Calculated properties

[Hf(C2H4NO2)2(OH)2(H2O)](aq), pentagonal bipyramidal, singlet, ligand bound by 2 amine N and 2 carboxyl O; ligand, in any protonation state: glycinate
functional: B3LYP-D4/C-PCM with 12 explicit outer waters
Hf–O(ligand carboxyl) bond distance (mean): 2.179 Å
mean coordination bond length ⟨Hf–N(amine)⟩: 2.361 Å
average Hf–OH bond length: 2.069 Å
⟨r(Hf–OH2)⟩: 2.228 Å
nHB donated to outer-shell waters: 7
hydrogen-bond number NHB (donor: outer waters, acceptor: solute): 7